DFT results

| crystal | case | theory | remark | A_iso(²⁹Si) [MHz] | ²⁹Si anisotropic hyperfine parameter b (with A∥ = a + 2b) [MHz] |
|---|---|---|---|---|---|
| 4H-SiC | Mg_Si-Mg_Si pair, 4H polytype, charge 0, spin 2, on the hexagonal site of Si and the quasi-cubic site of Si, about C1 symmetry, nucleus: Si with 4 C at 1.82 to 1.89 Å, 1.82 Å from the atom with the most spin | r²SCAN on HSE06 geometries | a state with opposed spins is lower; the ground state is unsure; the isotropic part lacks core polarization | 8.75 | -0.50 |